amorphous Si3N4 with 4.3 NH2 and 4.3 NH per nm² versus amorphous SiO2 with 4.1 OH per nm², initial uptake of tricarbonyl(1,3-cyclohexadiene)ruthenium with no inhibitor, precursor at 10 Pa by transition-state theory on HSE06-D3(BJ)//r²SCAN+rVV10 (no better than guessing on published processes) (remark: r2SCAN+rVV10 missed its lab check on sticking probabilities; first steps on ideal surfaces, not a film's selectivity; one patch of a glass that a learned potential made; the limits are for a further step that takes 1 s or no time; the slab has a lower form; this approach missed its lab check on selectivity; uptake on SiO2 may be too low) → lower limit of log10(uptake rate on Si3N4 / uptake rate on SiO2) at 150 °C -11.2, lower limit of log10(uptake rate on Si3N4 / uptake rate on SiO2) at 250 °C -8.8, lower limit of log10(uptake rate on Si3N4 / uptake rate on SiO2) at 350 °C -7.3, upper end of the estimated range of log10 of the Si3N4-to-SiO2 uptake rate ratio at 150 °C -1.8, upper end of the estimated range of log10 of the Si3N4-to-SiO2 uptake rate ratio at 250 °C -0.5, upper end of the estimated range of log10 of the Si3N4-to-SiO2 uptake rate ratio at 350 °C -0.5